Simulation summary

Na$_{2}$CuAsTe$_{4}$ (I$\bar{4}$2m) by MACE-MPA-0 (machine-learned potential) → formation energy -0.3 eV per atom
InGa2AlP4 (C2/m) by r2SCAN+SOC (remark: doubtful: it includes the strain energy of another functional's geometry) → formation energy -0.1 eV per atom
Sr2LaBiO6 (R-3) by AM05 → formation energy -2.4 eV per atom
LiCuSi$_{4}$P$_{6}$ (Cm) by PET-MAD-S 1.6 (machine-learned potential) → formation energy -0.3 eV per atom
Ba$_{3}$SrNi$_{4}$Si$_{4}$ (I4mm) by BEEF-vdW → formation energy -0.5 eV per atom
MgSiSe$_{3}$ (R$\bar{3}$) by PET-OMat-S (machine-learned potential) → formation energy -0.6 eV per atom
CsRbSrSe$_{2}$O$_{8}$ (R3m) by r²SCAN → formation energy -1.7 eV per atom
W$_{2}$TiMoTe$_{8}$ (P$\bar{6}$m2) by HSE06 (remark: doubtful: it includes the strain energy of another functional's geometry) → formation energy -0.3 eV per atom
LuScCF$_{2}$ (C2/m) by rev-vdW-DF2 (remark: doubtful: it includes the strain energy of another functional's geometry) → formation energy -2.5 eV per atom
Li$_{4}$NBr (R$\bar{3}$m) by PET-MAD-S 1.6 (machine-learned potential) → formation energy -0.9 eV per atom
ReIr3 (P63/mmc) by LDA (remark: doubtful: it includes the strain energy of another functional's geometry) → formation energy -0.1 eV per atom
Nb$_{6}$RhNi (Pm$\bar{3}$) by r²SCAN → formation energy -0.2 eV per atom